Calculated properties

Task: estimate the hybrid DFT (HSE06) result for NpLiNaO4 [#74].
Answer: calculated smallest direct band-gap energy E_g,dir 3.59 eV

Task: estimate the hybrid DFT (HSE06) result for C4H12F2Ga2N2O8P2 [#2].
Answer: calculated smallest direct band-gap energy E_g,dir 6.84 eV and calculated band gap in the presence of spin-orbit coupling 6.84 eV

Task: estimate the hybrid DFT (HSE06) result for AgGaP2S6 [C2].
Answer: calculated smallest direct band-gap energy E_g,dir 2.36 eV and calculated band gap in the presence of spin-orbit coupling 1.99 eV

Q: What does hybrid DFT (HSE06) give for C8H12N2O6 [#14]?
A: The calculated smallest direct band-gap energy E_g,dir is 4.04 eV and the calculated band gap in the presence of spin-orbit coupling is 4.04 eV.